Computed values

Task: estimate the HSE06 result for KVF3 in Pm-3m, No. 221 (fixed KMgF3 cell).
Answer: largest local spin magnetic moment μ_spin 2.701 μB

Q: What does PBEsol give for VAlN2 in P-4m2, No. 115 (remark: doubtful)?
A: The largest local spin magnetic moment μ_spin is 1.054 μB.

Task: estimate the PW91 result for TiCu in P4/mmm, No. 123 (fixed TiAl cell) (remark: doubtful).
Answer: largest local spin magnetic moment μ_spin 0.000 μB

Task: estimate the MS2 result for ZrNiGe in F-43m (on the lattice of TiNiGe).
Answer: largest local spin magnetic moment μ_spin 0.000 μB

Task: estimate the HSEsol result for ZrRuN in P4/nmm, No. 129.
Answer: largest local spin magnetic moment μ_spin 0.530 μB

Q: What does LDA give for Ag2CuRu in P3m1, No. 156 (fixed Ag2CuAl cell) (remark: doubtful)?
A: The largest local spin magnetic moment μ_spin is 0.001 μB.

Task: estimate the PBEsol result for KRuF6 in R-3m, No. 166.
Answer: largest local spin magnetic moment μ_spin 2.067 μB

Task: estimate the LDA result for NbFe2Al in Fm-3m, No. 225 (fixed NbRu2Al cell).
Answer: largest local spin magnetic moment μ_spin 0.000 μB